DFT results

Within LDA, intermetallic Sr2Au [Pnnm] is found to have a formation energy from the elements of -0.55 eV atom⁻¹.
LaAgZn2 [F-43m] was studied in PBEsol, where its DOS near E_F (about ±0.2 eV) equals 0.427 states/eV per atom, its mean Fermi speed equals 4.918 10⁵ m/s, its stiffness matrix element C11 equals 95.63 GPa, its stiffness matrix element C12 equals 60.70 GPa, its stiffness matrix element C44 equals -0.69 GPa and its orientationally averaged unscreened plasma frequency equals 3.679 eV.